compound & symmetry & theory & softest optical mode frequency at q = 0 (negative if unstable) [cm⁻¹] \\
\hline
Pt₃RuGe₂Si₂ & Pm, monoclinic & MACE-MPA-0 (machine-learned potential) & 58.83 \\